First-principles data

compound & symmetry & system & theory & remark & result \\
\hline
Zn$_5$HgSe$_3$Te$_3$ & P3m1, No. 156 & - & r²SCAN & - & a 4.217 Å; unit cell dimension c 20.83 Å; mass per unit volume 5.938 g/cc; average nearest-neighbor distance 2.532 Å; minimum first-shell distance around Hg 2.658 Å; distance from mercury to the furthest atom in its first coordination sphere 2.797 Å \\
Sc$_2$TlInSe$_4$ (scandium thallium indium selenide) & P2/m, No. 10 & - & HSE & doubtful: it includes the strain energy of another functional's geometry & enthalpy of formation -1.4 eV per atom \\
TlLuTe$_2$ (thallium lutetium telluride) & P6$_3$/mmc, No. 194 & in the unit cell of CsLuTe$_2$ & r2SCAN+SOC & - & calculated lowest direct band-gap energy E$_{dir}$ 2.084 eV \\
TlHO & P$\bar{1}$, No. 2 & in the unit cell of InHO & HSE06+D3(BJ) & - & calculated band gap E$_g$ 0.9 eV \\
YPt$_2$Sn$_2$ intermetallic & I4/mmm, No. 139 & - & HSE & doubtful: it includes the strain energy of another functional's geometry & enthalpy of formation -0.8 eV per atom \\
Fe$_6$InSi (iron indium silicide) & R$\bar{3}$m, No. 166 & - & GGA-PBEsol & - & enthalpy of formation -0.1 eV per atom \\
La$_3$YLu$_2$O$_9$ (lanthanum yttrium lutetium oxide) & P3m1, No. 156 & [0001] axis strained uniaxially by +1.5% & PBE0 & - & calculated lowest direct band-gap energy E$_{dir}$ 6.301 eV \\
BaNiO3 & P63mc & +2% biaxial strain in (10-10), no Poisson relaxation & GGA-PBEsol & - & orientationally averaged effective hole mass (harmonic average) 2.166 mₑ; energy difference ΔE with respect to the unstrained lattice 5.199 meV per atom; mean in-plane stress (negative in compression) 3.489 GPa \\
Ti$_2$IrSi$_2$ (titanium iridium silicide) & P4/mbm, No. 127 & - & TM & - & enthalpy of formation -1.0 eV per atom \\
C$_4$Br$_2$F$_6$Te & C2/c, No. 15 & at a pressure of 1.5 GPa & r2SCAN+rVV10 & - & cell volume per atom 16 Å³ per atom \\
KAlSeTe & P21 & - & PET-OMat-S (machine-learned potential) & - & enthalpy of formation -0.9 eV per atom \\
FeCo$_2$Ge$_4$ (iron cobalt germanide) & C2/m, No. 12 & +1.6% (001) biaxial strain & GGA-PBEsol & - & cell volume per atom 14 Å³ per atom \\